Compound; Space group; Case; Theory; Result
MgCdO2; R-3m; -1% biaxial strain in the (0001) plane; DFT (LDA); cell volume per atom 10.7 Å3/atom
TaPd2Al; P4/mmm; -1% biaxial strain in the (001) plane; DFT (LDA); "DOS near EF (about ±0.2 eV) 0.604 states/eV per atom; ⟨vF⟩ 5.054 10⁵ m/s; E_strained − E_unstrained 2.018 meV/atom; average of the two in-plane principal stresses (tension taken as positive) -1.929 GPa"